DFT results

- Zn-doped GaSb (F-43m, 5.5×10²⁰ cm⁻³, 3.12% of Ga sites substituted), periodic array of neutral dopants, at the undoped r2SCAN+rVV10 lattice, no spin-orbit coupling: TASK on r2SCAN geometries (remark: the same calculation in HSE06 missed its lab check) computed bandgap shift upon doping, measured between the host-like band edges 0.004 eV
- trigonal Ta2C (tantalum hemicarbide) (space group P-3m1), Rh diffusion by exchange with a vacancy, on Ta's site, paired with a vacancy of Ta: r2SCAN magnetic moment of the rhodium atom in the minimum-energy configuration 0 μ_B, ground-state relaxation volume -5.2 Å³, shortest Rh-C distance in the lowest-energy state 2.18 angstrom